Relaxed structures from a DFT study of In on As's site near the interface of HfO2 on In-terminated InAs(001)

They can include metastable forms and reference structures, such as a clean host or a free molecule. Learned potentials proposed many of the starting structures, and made any amorphous part.

A periodic cell (As39H2Hf42In49O95, charge +1, net moment 1 μB), relaxed in HSE06:
227
Lattice="12.2171 0 0 0 12.2171 0 -0.5656 0.4822 28.2393" pbc="T T T"
O 0.866 0.74 0.025
In 5.825 3.263 0.118
In 11.976 2.747 0.211
In 8.568 6.889 0.391
In 9.307 11.862 0.422
In 2.86 0.152 0.701
In 2.736 6.565 0.783
As 10.619 8.044 1.546
As 7.237 4.925 1.606
As 1.194 4.615 1.722
As 10.333 1.59 1.829
As 7.352 10.791 1.787
As 4.558 1.697 1.928
As 4.515 8.065 1.885
As 1.314 10.744 2.044
In 8.731 3.326 3.092
In 12.004 6.431 3.074
In 9.037 9.328 3.248
In 2.885 3.234 3.274
In 5.848 6.317 3.346
In 5.967 0.12 3.428
In 11.987 0.171 3.376
In 2.91 9.334 3.519
In 10.545 4.578 4.727
As 7.466 1.728 4.848
As 7.521 7.78 4.818
As 1.324 1.747 4.864
As 4.338 4.778 4.861
As 1.312 7.716 4.85
As 10.452 10.859 4.881
As 4.447 10.864 4.991
In 5.88 3.211 6.329
In 12.045 9.33 6.323
In 2.852 0.2 6.419
In 8.974 0.201 6.401
In 2.832 6.256 6.43
In 5.995 9.315 6.455
In -0.068 3.242 6.604
In 8.789 6.496 6.696
As 4.375 1.731 7.934
As 7.395 4.702 7.941
As 4.418 7.775 7.912
As 1.379 10.796 7.894
As 10.558 1.638 7.953
As 10.59 7.829 7.973
As 7.52 10.842 7.976
As 1.402 4.795 8.091
In 9.037 3.217 9.403
In -0.159 12.266 9.441
In 5.888 12.363 9.406
In 5.883 6.281 9.509
In 2.914 9.296 9.466
In 2.912 3.225 9.554
In -0.171 6.309 9.59
In 9.021 9.296 9.551
As 7.462 1.7 10.828
As 1.298 1.655 10.931
As 10.425 4.793 11
As 7.436 7.771 11.045
As 10.675 10.696 11.042
As 4.444 10.807 10.979
As 4.353 4.824 11.077
As 1.374 7.854 11.083
In 8.951 12.256 12.214
In 11.949 3.183 12.406
In 6.03 3.288 12.363
In 2.846 12.341 12.399
In 8.931 6.275 12.64
In 5.976 9.343 12.617
In 2.813 6.339 12.682
In 0.01 9.342 12.817
As 4.511 1.664 13.684
As 10.233 1.686 13.739
As 1.26 4.59 14.022
As 7.738 10.788 13.955
As 7.36 4.69 14.157
As 10.594 7.647 14.187
As 4.317 7.957 14.19
As 1.524 11.062 14.257
In 6.013 12.345 15.13
In 3.105 3.164 15.239
In 11.818 0.422 15.317
In 8.54 2.722 15.507
In 11.542 5.532 15.518
In 5.601 6.091 15.5
In 9.438 9.415 15.744
In 3.238 9.724 15.955
O 11.079 10.791 16.033
O 10.102 4.128 16.113
O 3.924 4.908 16.058
O 5.147 10.815 16.222
O 6.69 1.694 16.436
O 2.707 1.72 16.598
O -0.153 1.974 16.79
H 8.188 9.309 16.919
O 9.416 1.711 17.188
O 1.571 9.264 17.306
O 5.624 6.334 17.64
O 8.436 6.541 17.649
O 10.887 8.362 17.567
O 11.789 5.377 17.683
Hf -0.261 10.118 17.737
Hf 10.711 3.225 17.824
O 4.126 9.06 17.808
Hf 1.452 1.693 18.024
Hf 3.868 5.3 18.07
Hf 5.679 10.367 18.177
Hf 5.842 1.824 18.27
O 4.697 3.371 18.304
O 0.789 11.942 18.296
O 2.281 3.928 18.548
Hf 10.238 6.72 18.493
O 7.534 11.396 18.519
O 4.914 12.294 18.489
O 10.114 10.9 18.603
O 2.292 6.545 18.686
Hf 9.076 0.499 18.798
Hf 7.085 6.813 18.99
O 6.908 8.888 18.988
O 9.744 4.591 19.135
Hf 2.575 8.682 19.082
O 0.11 3.092 19.194
O 7.556 2.033 19.26
Hf 0.772 5.167 19.433
O 10.028 2.126 19.639
O 2.605 1.307 19.671
O 0.463 9.613 19.671
Hf 8.635 9.965 19.714
O 2.895 10.599 19.752
O 9.016 7.781 19.853
O 4.353 5.133 20.045
O 11.749 6.862 19.965
O 7.234 5.082 20.075
Hf 3.479 3.23 20.219
O 4.32 7.925 20.187
O 5.331 10.462 20.235
Hf 8.464 3.509 20.312
O 5.051 1.901 20.412
Hf 1.214 11.496 20.401
Hf 4.23 12.135 20.447
O 11.728 12.526 20.58
O 8.997 11.848 20.733
O 2.135 4.91 20.985
Hf 11.529 2.379 21.099
O 1.824 7.856 21.102
O 10.211 9.536 21.23
Hf -0.071 8.416 21.259
O -0.3 4.54 21.387
Hf 3.451 6.517 21.416
O 6.865 7.31 21.457
Hf 5.6 8.912 21.491
O 7.66 9.767 21.686
O 1.21 2.527 21.833
O 2.635 12.177 21.814
O 5.788 12.354 21.896
O 9.714 3.245 21.979
O 6.962 3.298 22.017
O 8.864 5.861 22.042
Hf 8.861 7.959 22.001
Hf 10.561 11.512 22.078
O 0.386 10.448 22.161
O 3.721 2.908 22.261
Hf 6.886 5.315 22.315
O 4.983 5.62 22.522
Hf 5.503 1.969 22.583
O 10.843 7.454 22.645
O 11.155 1.172 22.697
Hf 10.547 5.1 22.801
O 4.21 8.065 22.776
Hf 1.4 4.47 22.871
Hf 7.135 11.409 23.144
Hf 2.316 1.459 23.209
O 5.57 10.109 23.222
O 2.714 5.887 23.311
O 9.021 12.246 23.415
O 0.066 5.635 23.82
Hf 9.82 1.95 23.972
O 8.587 8.062 23.96
O 10.837 10.625 24.044
O 4.076 1.065 24.089
O 6.691 1.07 24.072
O 11.069 3.521 24.124
O 1.005 0.432 24.334
O 1.874 3.167 24.308
O 6.859 5.346 24.334
Hf 4.498 6.16 24.431
Hf 0.72 10.602 24.361
Hf 4.251 9.263 24.55
O 9.817 5.747 24.675
O 0.369 8.6 24.704
O 2.737 10.594 24.697
Hf 10.574 7.84 24.792
O 8.375 3.023 24.893
O 7.727 10.535 24.945
O 5.739 7.823 25.055
O 3.171 7.665 25.27
O 10.62 0.948 25.513
O 4.117 4.573 25.46
Hf 9.583 11.203 25.627
Hf 11.564 4.828 25.705
Hf 7.466 8.583 25.704
Hf 6.993 1.818 25.937
Hf 8.231 4.88 25.863
O 9.665 9.136 26.019
Hf 3.898 12.264 25.986
Hf 1.326 7.391 26.107
O 5.02 10.449 26.051
O 1.349 5.362 26.171
O 11.513 6.837 26.241
Hf 0.327 1.015 26.273
Hf 2.497 3.684 26.273
O 0.257 11.127 26.319
O 2.408 1.447 26.486
O 8.199 0.477 26.64
O 0.25 3.14 26.565
O 8.075 6.761 26.609
O 5.262 1.279 26.678
O 6.881 3.64 26.946
O 10.021 4.344 26.963
H 2.865 6.697 27.442
O 6.901 8.916 27.646
O 10.098 11.173 27.635
O 0.993 8.464 27.763
O 3.504 11.513 27.861
O 3.287 4.023 28.003
In -0.358 10.089 28.161
In 5.173 10.128 28.2

A periodic cell (As39H2Hf42In49O95), relaxed in HSE06:
227
Lattice="12.2171 0 0 0 12.2171 0 -0.5656 0.4822 28.2393" pbc="T T T"
O 0.951 0.743 0.041
In 5.846 3.285 0.163
In 12.141 2.731 0.307
In 8.59 6.895 0.394
In 9.328 11.881 0.411
In 2.878 0.093 0.791
In 2.764 6.539 0.761
As 10.654 8.066 1.503
As 7.305 4.902 1.638
As 10.368 1.594 1.814
As 1.213 4.668 1.762
As 7.366 10.807 1.776
As 4.533 8.053 1.875
As 4.56 1.698 1.953
As 1.3 10.693 2.074
In 8.801 3.295 3.183
In 11.867 6.418 3.153
In 9.062 9.324 3.217
In 2.872 3.242 3.292
In 5.876 6.303 3.338
In 5.972 0.107 3.438
In 11.992 0.165 3.386
In 2.937 9.306 3.539
In 10.545 4.678 4.745
As 1.331 7.704 4.825
As 7.55 7.769 4.812
As 7.466 1.688 4.864
As 1.306 1.752 4.885
As 4.355 4.775 4.865
As 10.46 10.84 4.886
As 4.459 10.854 4.999
In 5.894 3.2 6.328
In 12.077 9.306 6.307
In 2.849 0.199 6.409
In 8.971 0.166 6.411
In 2.812 6.237 6.423
In 6.003 9.286 6.448
In 12.014 3.223 6.591
In 8.83 6.469 6.688
As 4.377 1.722 7.933
As 7.401 4.699 7.944
As 4.417 7.749 7.908
As 1.387 10.787 7.896
As 10.54 1.576 7.998
As 10.605 7.832 7.978
As 7.515 10.811 7.987
As 1.367 4.748 8.058
In 9.029 3.2 9.4
In 5.887 12.35 9.399
In 2.897 3.218 9.533
In 5.881 6.262 9.506
In 2.921 9.281 9.455
In -0.154 12.231 9.459
In -0.157 6.289 9.569
In 9.027 9.278 9.554
As 7.455 1.687 10.833
As 1.3 1.642 10.932
As 10.428 4.784 10.991
As 7.434 7.756 11.047
As 4.444 10.795 10.979
As 4.343 4.809 11.071
As 1.375 7.843 11.078
As 10.673 10.674 11.062
In 8.954 12.25 12.213
In 11.949 3.176 12.397
In 6.021 3.278 12.358
In 2.849 12.332 12.397
In 8.934 6.262 12.633
In 5.977 9.334 12.612
In 2.815 6.331 12.674
In 0.011 9.324 12.818
As 4.507 1.658 13.687
As 10.233 1.683 13.739
As 1.255 4.587 14.019
As 7.735 10.784 13.954
As 7.356 4.682 14.152
As 10.589 7.64 14.19
As 4.315 7.952 14.188
As 1.524 11.053 14.256
In 6.014 12.345 15.129
In 3.098 3.162 15.235
In 11.821 0.421 15.313
In 8.538 2.719 15.504
In 11.538 5.528 15.516
In 5.601 6.087 15.494
In 9.432 9.42 15.735
In 3.236 9.724 15.951
O 11.074 10.793 16.032
O 10.096 4.127 16.114
O 3.921 4.907 16.051
O 5.147 10.816 16.222
O 6.689 1.692 16.437
O 2.699 1.72 16.596
O -0.157 1.977 16.788
H 8.199 9.312 16.928
O 9.413 1.712 17.189
O 1.566 9.267 17.304
O 5.62 6.337 17.634
O 8.433 6.545 17.645
O 10.888 8.364 17.566
O 11.785 5.379 17.68
Hf -0.266 10.122 17.736
Hf 10.707 3.228 17.825
O 4.121 9.065 17.806
Hf 1.446 1.695 18.024
Hf 3.861 5.303 18.061
Hf 5.674 10.372 18.178
Hf 5.839 1.827 18.271
O 4.693 3.373 18.294
O 0.783 11.946 18.295
O 2.275 3.933 18.541
Hf 10.235 6.725 18.491
O 7.53 11.401 18.521
O 4.91 12.298 18.486
O 10.112 10.905 18.603
O 2.288 6.55 18.681
Hf 9.072 0.504 18.801
Hf 7.08 6.815 18.986
O 6.903 8.892 18.987
O 9.743 4.596 19.133
Hf 2.569 8.687 19.081
O 0.106 3.096 19.193
O 7.553 2.038 19.26
Hf 0.766 5.171 19.432
O 10.024 2.131 19.638
O 2.603 1.316 19.667
O 0.459 9.617 19.668
Hf 8.632 9.968 19.714
O 2.889 10.605 19.749
O 9.013 7.787 19.847
O 4.348 5.137 20.032
O 11.747 6.867 19.961
O 7.231 5.084 20.062
Hf 3.475 3.235 20.215
O 4.316 7.931 20.18
O 5.324 10.468 20.232
Hf 8.46 3.517 20.313
O 5.048 1.907 20.406
Hf 1.208 11.498 20.405
Hf 4.224 12.142 20.447
O 11.727 12.533 20.581
O 8.994 11.853 20.734
O 2.132 4.912 20.977
Hf 11.525 2.389 21.101
O 1.821 7.862 21.097
O 10.208 9.541 21.228
Hf -0.075 8.422 21.26
O -0.301 4.549 21.384
Hf 3.449 6.52 21.407
O 6.863 7.313 21.452
Hf 5.6 8.915 21.487
O 7.657 9.771 21.679
O 1.203 2.531 21.835
O 2.629 12.186 21.811
O 5.787 12.359 21.888
O 6.959 3.303 22.012
O 9.713 3.258 21.974
O 8.862 5.864 22.031
Hf 8.859 7.962 21.998
Hf 10.559 11.519 22.081
O 0.384 10.449 22.155
O 3.717 2.912 22.253
Hf 6.885 5.318 22.321
O 4.978 5.615 22.5
Hf 5.498 1.972 22.58
O 10.842 7.457 22.638
O 11.138 1.182 22.691
Hf 10.543 5.107 22.804
O 4.219 8.061 22.769
Hf 1.396 4.482 22.869
Hf 7.131 11.417 23.147
Hf 2.312 1.468 23.217
O 5.565 10.116 23.213
O 2.713 5.896 23.297
O 9.019 12.247 23.421
O 0.062 5.639 23.825
Hf 9.821 1.956 23.988
O 8.585 8.073 23.952
O 10.841 10.634 24.042
O 4.082 1.069 24.072
O 6.69 1.073 24.064
O 11.062 3.528 24.128
O 0.985 0.435 24.321
O 1.866 3.179 24.3
O 6.829 5.367 24.326
Hf 4.513 6.165 24.413
Hf 0.722 10.604 24.368
Hf 4.25 9.268 24.548
O 9.809 5.762 24.661
O 0.367 8.601 24.696
O 2.74 10.607 24.683
Hf 10.574 7.843 24.79
O 8.359 3.036 24.872
O 7.718 10.542 24.944
O 5.738 7.834 25.052
O 3.169 7.67 25.246
O 4.107 4.58 25.431
O 10.633 0.951 25.511
Hf 9.579 11.213 25.619
Hf 11.542 4.827 25.722
Hf 7.465 8.588 25.708
Hf 6.988 1.83 25.932
Hf 8.239 4.882 25.881
O 9.664 9.146 26.01
Hf 3.892 12.269 25.988
Hf 1.331 7.382 26.099
O 5.011 10.444 26.055
O 1.337 5.354 26.184
O 11.509 6.842 26.238
Hf 0.346 1.012 26.282
Hf 2.507 3.688 26.267
O 0.283 11.128 26.323
O 2.411 1.465 26.415
O 8.202 0.493 26.626
O 0.231 3.134 26.578
O 8.071 6.77 26.602
O 5.265 1.269 26.669
O 6.876 3.643 26.944
O 9.98 4.376 26.935
H 2.894 6.716 27.407
O 6.908 8.919 27.644
O 10.119 11.206 27.608
O 1.011 8.458 27.746
O 3.501 11.525 27.86
O 3.32 4.019 27.984
In -0.366 10.066 28.159
In 5.179 10.127 28.206

A periodic cell (As39H2Hf42In49O95, charge -1, net moment 1 μB), relaxed in HSE06:
227
Lattice="12.2171 0 0 0 12.2171 0 -0.5656 0.4822 28.2393" pbc="T T T"
O 1.067 0.707 0.057
In 5.857 3.283 0.2
In 0.154 2.651 0.44
In 8.603 6.892 0.391
In 9.363 11.899 0.419
In 2.833 6.532 0.734
In 2.927 0.016 0.889
As 10.673 8.023 1.527
As 7.332 4.902 1.654
As 10.434 1.6 1.807
As 1.331 4.665 1.785
As 7.401 10.819 1.776
As 4.557 8.058 1.882
As 4.602 1.674 1.981
As 1.293 10.637 2.105
In 8.889 3.325 3.2
In 11.878 6.306 3.156
In 9.059 9.295 3.233
In 2.945 3.228 3.346
In 11.999 0.136 3.415
In 5.925 6.33 3.364
In 6.025 0.102 3.478
In 2.943 9.264 3.577
As 1.319 7.664 4.838
As 1.372 1.696 4.879
As 7.512 1.708 4.876
In 10.509 4.725 4.858
As 4.408 4.785 4.895
As 7.533 7.811 4.859
As 10.466 10.815 4.905
As 4.473 10.844 5.001
In 12.065 9.261 6.341
In 2.88 0.169 6.422
In 8.989 0.164 6.425
In 5.944 3.21 6.37
In 2.825 6.23 6.438
In 12.074 3.187 6.514
In 8.934 6.323 6.549
In 6.007 9.294 6.461
As 4.384 1.725 7.938
As 4.413 7.761 7.925
As 1.38 10.781 7.9
As 10.56 1.602 7.984
As 7.389 4.748 7.979
As 10.545 7.822 7.982
As 7.513 10.825 8.003
As 1.36 4.738 8.051
In 9.021 3.223 9.373
In -0.162 12.241 9.45
In 5.889 12.362 9.408
In 2.895 3.226 9.529
In -0.177 6.306 9.533
In 5.87 6.266 9.519
In 2.91 9.284 9.461
In 9.027 9.28 9.552
As 7.464 1.703 10.832
As 1.298 1.645 10.931
As 10.429 4.79 10.984
As 4.439 10.801 10.984
As 4.327 4.817 11.086
As 1.362 7.838 11.077
As 7.427 7.765 11.058
As 10.668 10.686 11.065
In 8.962 12.271 12.207
In 11.945 3.185 12.388
In 6.021 3.289 12.352
In 2.843 12.337 12.395
In 8.937 6.268 12.622
In 5.965 9.331 12.611
In 2.798 6.334 12.676
In 0.003 9.328 12.807
As 4.5 1.669 13.684
As 10.232 1.697 13.747
As 7.714 10.813 13.941
As 1.238 4.595 14.027
As 7.353 4.69 14.153
As 10.577 7.655 14.194
As 4.302 7.957 14.194
As 1.517 11.057 14.256
In 5.996 12.36 15.134
In 3.082 3.166 15.23
In 11.819 0.426 15.311
In 8.528 2.727 15.505
In 11.52 5.539 15.518
In 5.591 6.088 15.49
In 9.39 9.47 15.681
In 3.225 9.73 15.948
O 11.056 10.803 16.033
O 10.082 4.136 16.123
O 3.912 4.907 16.05
O 5.141 10.823 16.225
O 6.678 1.698 16.447
O 2.684 1.723 16.594
O -0.17 1.983 16.793
H 8.223 9.31 16.936
O 9.4 1.718 17.195
O 1.554 9.275 17.305
O 5.606 6.341 17.633
O 8.423 6.545 17.647
O 10.897 8.361 17.585
O 11.775 5.381 17.684
Hf -0.286 10.119 17.733
Hf 10.696 3.232 17.828
O 4.107 9.074 17.806
Hf 1.435 1.7 18.025
Hf 3.847 5.306 18.058
Hf 5.662 10.377 18.179
Hf 5.828 1.832 18.278
O 4.68 3.376 18.296
O 0.772 11.953 18.302
O 2.262 3.937 18.539
Hf 10.226 6.729 18.493
O 7.519 11.405 18.523
O 4.897 12.304 18.489
O 10.103 10.912 18.608
O 2.276 6.555 18.684
Hf 9.061 0.508 18.806
Hf 7.068 6.817 18.983
O 6.891 8.896 18.982
O 9.735 4.599 19.139
Hf 2.554 8.694 19.079
O 0.095 3.1 19.199
O 7.543 2.04 19.268
Hf 0.753 5.173 19.435
O 10.014 2.134 19.644
O 2.595 1.325 19.668
O 0.446 9.621 19.668
Hf 8.621 9.97 19.714
O 9.002 7.793 19.845
O 2.877 10.61 19.752
O 4.334 5.141 20.026
O 11.736 6.867 19.966
O 7.217 5.084 20.053
Hf 3.462 3.239 20.218
O 4.302 7.939 20.178
O 5.31 10.472 20.232
Hf 8.453 3.52 20.318
O 5.036 1.911 20.409
Hf 1.193 11.501 20.406
Hf 4.211 12.146 20.451
O 11.716 12.537 20.59
O 8.983 11.855 20.739
O 2.12 4.911 20.976
Hf 11.513 2.395 21.108
O 1.808 7.871 21.097
O 10.196 9.544 21.23
Hf -0.089 8.428 21.261
O -0.312 4.554 21.393
Hf 3.432 6.525 21.399
O 6.85 7.314 21.44
Hf 5.59 8.918 21.484
O 7.645 9.771 21.674
O 1.19 2.532 21.842
O 2.614 12.193 21.811
O 5.78 12.361 21.885
O 6.947 3.306 22.008
O 9.704 3.264 21.978
O 8.847 5.863 22.025
Hf 8.847 7.961 21.998
Hf 10.549 11.524 22.087
O 0.372 10.448 22.155
O 3.705 2.913 22.255
Hf 6.865 5.321 22.308
O 4.956 5.61 22.479
Hf 5.487 1.97 22.583
O 10.829 7.457 22.636
O 11.118 1.19 22.695
Hf 10.526 5.108 22.815
O 4.216 8.057 22.767
Hf 1.378 4.491 22.874
Hf 2.299 1.471 23.229
O 5.555 10.116 23.212
Hf 7.122 11.42 23.152
O 2.696 5.905 23.289
O 9.011 12.247 23.426
O 0.045 5.636 23.843
O 8.568 8.084 23.947
Hf 9.813 1.952 24.01
O 10.835 10.638 24.046
O 4.08 1.065 24.058
O 6.68 1.068 24.065
O 11.042 3.529 24.145
O 0.961 0.428 24.314
O 1.843 3.185 24.3
O 6.779 5.385 24.307
Hf 4.513 6.169 24.397
Hf 0.713 10.596 24.375
O 9.785 5.776 24.647
Hf 4.24 9.268 24.55
O 0.351 8.593 24.694
O 2.734 10.613 24.679
Hf 10.557 7.834 24.791
O 8.33 3.039 24.852
O 7.708 10.55 24.948
O 5.723 7.837 25.057
O 3.151 7.671 25.23
O 4.084 4.587 25.411
O 10.64 0.944 25.52
Hf 9.575 11.212 25.627
Hf 7.449 8.596 25.712
Hf 11.496 4.812 25.756
Hf 6.984 1.827 25.936
Hf 8.207 4.888 25.877
O 9.651 9.144 26.008
Hf 3.886 12.263 25.987
Hf 1.319 7.36 26.089
O 5.006 10.433 26.056
O 1.31 5.335 26.213
O 11.49 6.836 26.242
Hf 0.363 0.998 26.287
O 2.413 1.471 26.346
Hf 2.505 3.687 26.261
O 0.292 11.117 26.33
O 8.213 0.5 26.628
O 0.198 3.113 26.616
O 8.046 6.78 26.591
O 5.266 1.248 26.662
O 6.851 3.638 26.937
O 9.901 4.413 26.896
H 2.93 6.711 27.368
O 6.916 8.928 27.647
O 10.133 11.2 27.609
O 1.023 8.434 27.736
O 3.506 11.523 27.859
O 3.338 3.984 27.971
In -0.369 10.032 28.174
In 5.198 10.137 28.22

A periodic cell (As39H2Hf42In49O95, charge -2), relaxed in HSE06:
227
Lattice="12.2171 0 0 0 12.2171 0 -0.5656 0.4822 28.2393" pbc="T T T"
O 1.111 0.695 0.054
In 5.873 3.296 0.231
In 8.607 6.896 0.397
In 9.381 11.905 0.425
In 0.21 2.63 0.47
In 2.851 6.523 0.73
In 2.945 12.208 0.927
As 10.676 8.004 1.552
As 7.348 4.917 1.674
As 10.458 1.6 1.807
As 1.369 4.654 1.786
As 7.414 10.832 1.773
As 4.554 8.06 1.88
As 4.628 1.666 1.983
As 1.294 10.614 2.112
In 8.949 3.359 3.226
In 11.869 6.236 3.172
In 9.046 9.292 3.251
In 12.011 0.125 3.424
In 2.977 3.218 3.359
In 5.94 6.36 3.384
In 6.052 0.111 3.5
In 2.939 9.246 3.6
As 1.302 7.647 4.846
As 1.45 1.627 4.86
As 7.535 1.73 4.886
In 10.514 4.731 4.94
As 4.422 4.794 4.904
As 7.486 7.876 4.883
As 10.468 10.815 4.913
As 4.478 10.845 4.994
In 2.91 0.14 6.432
In 9.002 0.179 6.439
In -0.091 3.153 6.378
In 5.963 3.229 6.394
In 8.934 6.29 6.421
In 12.045 9.241 6.363
In 2.821 6.226 6.451
In 5.988 9.325 6.472
As 4.385 1.733 7.942
As 4.404 7.772 7.933
As 1.372 10.781 7.903
As 10.594 1.634 7.957
As 1.344 4.713 8.028
As 7.382 4.798 7.982
As 10.487 7.813 7.967
As 7.513 10.844 8.014
In 9.025 3.25 9.325
In 5.894 0.163 9.411
In -0.176 12.256 9.436
In 2.888 3.243 9.519
In 5.856 6.266 9.521
In 12.021 6.309 9.481
In 2.896 9.287 9.462
In 9.034 9.289 9.545
As 7.479 1.729 10.817
As 1.298 1.65 10.926
As 10.43 4.797 10.97
As 4.437 10.808 10.981
As 4.317 4.823 11.098
As 1.344 7.83 11.065
As 7.422 7.775 11.055
As 10.666 10.701 11.068
In 8.967 12.295 12.193
In 6.027 3.301 12.341
In 11.944 3.194 12.371
In 2.841 12.344 12.386
In 8.939 6.276 12.603
In 5.959 9.333 12.6
In 2.784 6.339 12.668
In 0 9.331 12.791
As 4.501 1.679 13.675
As 10.235 1.709 13.748
As 7.704 10.836 13.922
As 1.227 4.602 14.027
As 7.356 4.699 14.151
As 10.57 7.665 14.19
As 4.295 7.961 14.191
As 1.52 11.058 14.251
In 5.987 12.37 15.13
In 3.074 3.17 15.217
In 11.825 0.427 15.3
In 8.527 2.733 15.499
In 11.51 5.549 15.513
In 5.586 6.09 15.48
In 9.368 9.503 15.638
In 3.224 9.733 15.94
O 3.909 4.906 16.049
O 11.05 10.81 16.031
O 10.078 4.142 16.128
O 5.143 10.828 16.224
O 6.674 1.701 16.45
O 2.681 1.729 16.59
O -0.173 1.983 16.794
H 8.249 9.313 16.936
O 9.396 1.722 17.196
O 1.553 9.277 17.303
O 5.604 6.342 17.631
O 8.423 6.544 17.647
O 10.908 8.358 17.597
O 11.774 5.382 17.686
Hf -0.292 10.117 17.726
Hf 10.695 3.232 17.826
O 4.105 9.079 17.804
Hf 1.434 1.701 18.022
Hf 3.846 5.306 18.053
Hf 5.661 10.38 18.176
Hf 5.828 1.834 18.279
O 4.68 3.377 18.296
O 0.774 11.956 18.302
O 2.26 3.939 18.537
Hf 10.226 6.73 18.493
O 7.518 11.407 18.523
O 4.895 12.306 18.489
O 10.103 10.915 18.608
O 2.276 6.557 18.682
Hf 9.061 0.51 18.804
Hf 7.066 6.818 18.979
O 6.891 8.898 18.977
O 9.735 4.599 19.141
Hf 2.551 8.698 19.074
O 0.094 3.102 19.199
O 7.542 2.04 19.27
Hf 0.75 5.174 19.433
O 10.014 2.133 19.644
O 2.596 1.329 19.664
O 0.446 9.623 19.664
Hf 8.622 9.971 19.711
O 9.001 7.795 19.843
O 2.877 10.612 19.751
O 4.333 5.143 20.022
O 7.216 5.084 20.048
O 11.736 6.866 19.969
Hf 3.46 3.241 20.217
O 4.302 7.942 20.173
O 5.31 10.474 20.23
Hf 8.453 3.521 20.319
O 5.035 1.912 20.409
Hf 1.192 11.501 20.403
Hf 4.21 12.148 20.451
O 11.716 12.539 20.59
O 8.985 11.855 20.736
O 2.119 4.912 20.972
Hf 11.512 2.397 21.108
O 1.808 7.874 21.093
O 10.196 9.545 21.228
Hf -0.089 8.431 21.26
O -0.312 4.554 21.392
Hf 3.431 6.527 21.393
O 6.849 7.315 21.436
Hf 5.59 8.92 21.481
O 7.645 9.771 21.671
O 1.19 2.531 21.841
O 2.612 12.196 21.807
O 5.782 12.362 21.883
O 6.946 3.308 22.006
O 9.704 3.267 21.975
O 8.846 5.863 22.021
Hf 8.847 7.962 21.996
Hf 10.55 11.525 22.088
O 0.371 10.446 22.151
O 3.704 2.917 22.253
Hf 6.863 5.322 22.305
O 4.954 5.611 22.471
Hf 5.485 1.97 22.584
O 10.829 7.457 22.632
O 11.115 1.192 22.694
Hf 10.524 5.106 22.816
O 4.218 8.057 22.762
Hf 1.377 4.493 22.871
Hf 2.298 1.472 23.234
O 5.555 10.117 23.209
Hf 7.122 11.422 23.156
O 2.693 5.91 23.28
O 9.011 12.248 23.421
O 0.044 5.633 23.843
O 8.567 8.084 23.942
O 4.085 1.063 24.046
Hf 9.815 1.948 24.018
O 10.834 10.639 24.043
O 6.682 1.069 24.064
O 11.041 3.527 24.145
O 0.956 0.424 24.307
O 1.84 3.188 24.294
O 6.773 5.387 24.301
Hf 4.511 6.171 24.39
Hf 0.711 10.593 24.381
O 9.782 5.776 24.641
Hf 4.242 9.268 24.551
O 0.349 8.587 24.691
O 2.735 10.613 24.674
O 8.328 3.04 24.846
Hf 10.556 7.828 24.79
O 7.71 10.551 24.947
O 5.723 7.836 25.053
O 3.148 7.672 25.221
O 4.079 4.586 25.392
O 10.647 0.94 25.52
Hf 9.579 11.21 25.633
Hf 7.448 8.595 25.715
Hf 11.493 4.803 25.761
Hf 6.987 1.827 25.939
Hf 8.201 4.888 25.878
O 9.651 9.14 26.004
Hf 3.887 12.256 25.988
Hf 1.319 7.352 26.089
O 5.006 10.426 26.055
O 1.308 5.327 26.214
O 11.489 6.829 26.24
Hf 0.374 0.992 26.292
O 2.418 1.473 26.314
Hf 2.511 3.684 26.259
O 0.292 11.11 26.328
O 8.224 0.503 26.623
O 0.196 3.104 26.62
O 8.044 6.781 26.588
O 5.273 1.234 26.651
O 6.851 3.637 26.936
O 9.89 4.416 26.885
H 2.933 6.712 27.353
O 6.918 8.93 27.644
O 10.138 11.193 27.606
O 1.025 8.425 27.729
O 3.507 11.526 27.855
O 3.362 3.979 27.955
In -0.378 10.01 28.191
In 5.204 10.14 28.234
